Simulation summary

When KB6 in Pm-3m is calculated with r2SCAN, from the optical spectrum, the plasma energy of the free electrons is 4.56 eV.
When Ti3Mn2Rh in P4/mmm is calculated with r2SCAN, from the optical spectrum, the plasma energy of the free electrons is 3.93 eV.
We ran r2SCAN, from the optical spectrum on Bi2CuZr6 in P-62m, #189 and found that its plasma energy of the free electrons is 2.76 eV.
We ran r2SCAN, from the optical spectrum on CuCa3ON2 in P4/mmm, #123 and found that its plasma energy of the free electrons is 2.05 eV.
When V6O13 in Fmmm is calculated with r2SCAN, from the optical spectrum, the plasma energy of the free electrons is 1.48 eV.
We ran r2SCAN, from the optical spectrum on Ga2Mg3Sr in C2/m, #12 and found that its plasma energy of the free electrons is 3.84 eV.
When LiNi4O5 in I4/m (wavelength: 633, thickness: 10) is calculated with r2SCAN+U, from the optical spectrum, the plasma energy of the free electrons is 1.77 eV.
We ran r2SCAN, from the optical spectrum on Zn4Pd3 in Immm, #71 and found that its plasma energy of the free electrons is 6.84 eV.
We ran r2SCAN+rVV10, from the optical spectrum on Nb5KTe8 in C2/m, #12 and found that its plasma energy of the free electrons is 1.52 eV.
We ran r2SCAN, from the optical spectrum on Ta2KTe4 in C2/m, #12 and found that its plasma energy of the free electrons is 1.67 eV.
When MnGe2Te4 in R-3m is calculated with r2SCAN, from the optical spectrum, the plasma energy of the free electrons is 1.80 eV.
We ran r2SCAN, from the optical spectrum on BiNiHf in F-43m, #216 and found that its plasma energy of the free electrons is 4.41 eV.
We ran r2SCAN+rVV10, from the optical spectrum on Hf3Si2 in P4/mbm, #127 and found that its plasma energy of the free electrons is 3.64 eV.
We ran r2SCAN, from the optical spectrum on SnGaNi in F-43m, #216 and found that its plasma energy of the free electrons is 7.40 eV.
When Nb10LiO18 in P21/c, #14 is calculated with r2SCAN, from the optical spectrum, the plasma energy of the free electrons is 1.04 eV.
When Ho3Mg8 in R-3m is calculated with r2SCAN+rVV10, from the optical spectrum, the plasma energy of the free electrons is 3.48 eV.
When ZrY2N3 in P-3m1, #164 is calculated with r2SCAN, from the optical spectrum, the plasma energy of the free electrons is 4.71 eV.
When Ir2Rh7 in P-3m1, #164 is calculated with r2SCAN, from the optical spectrum, the plasma energy of the free electrons is 9.27 eV.
We ran r2SCAN, from the optical spectrum on Ti3ON in C2/m and found that its plasma energy of the free electrons is 3.06 eV.
When GaTa3C2 in P63/mmc, #194 is calculated with r2SCAN, from the optical spectrum, the plasma energy of the free electrons is 1.94 eV.
When B2 MgY in Pm-3m, #221 is calculated with r2SCAN, from the optical spectrum, the plasma energy of the free electrons is 4.11 eV.
When Sc3ZrN4 in Cmmm (wavelength: 633, thickness: 10) is calculated with r2SCAN, from the optical spectrum, the plasma energy of the free electrons is 5.08 eV.
We ran r2SCAN, from the optical spectrum on Zn5Nd6 in Immm, #71 and found that its plasma energy of the free electrons is 2.89 eV.
When Ca4MgSn3 in I4/mcm is calculated with r2SCAN, from the optical spectrum, the plasma energy of the free electrons is 2.59 eV.
We ran r2SCAN, from the optical spectrum on Sc2Mo in P4/nmm and found that its plasma energy of the free electrons is 2.79 eV.
We ran r2SCAN, from the optical spectrum on SrCu5P3 in Cmcm (wavelength: 633, thickness: 10) and found that its plasma energy of the free electrons is 3.45 eV.
When Mo9Se11 in P63/m, #176 is calculated with r2SCAN, from the optical spectrum, the plasma energy of the free electrons is 0.71 eV.
When Sc3LiO4 in Pm-3m, #221 is calculated with r2SCAN, from the optical spectrum, the plasma energy of the free electrons is 5.62 eV.
We ran r2SCAN, from the optical spectrum on Al2Ir3Ti in P-3m1, #164 and found that its plasma energy of the free electrons is 3.04 eV.
We ran r2SCAN, from the optical spectrum on Y4As3S in I4/mmm, #139 and found that its plasma energy of the free electrons is 3.82 eV.
We ran r2SCAN, from the optical spectrum on Ti3CoN in Cmcm and found that its plasma energy of the free electrons is 2.47 eV.
We ran r2SCAN, from the optical spectrum on Zn2ZrGe2 in P-3m1, #164 and found that its plasma energy of the free electrons is 3.42 eV.